{"compound": "(010) InZnAgSe₃ surface", "space_group": "Cm", "system": "6.2 Å slab", "method": "r²SCAN+D3(BJ)-ATM", "theoretical E_gap [eV]": 1.53}